ordered Ba0.5Sr0.5F2 [P4/mmm] was studied in SevenNet-0+D3(BJ) (machine-learned potential), where its ΔE relative to the R-3m configuration equals -0.702 meV atom⁻¹.
Within PBEsol, CoFe [Imma] (remark: doubtful: it includes the strain energy of another functional's geometry) is found to have a ΔE relative to the R-3m configuration of -6.234 meV atom⁻¹.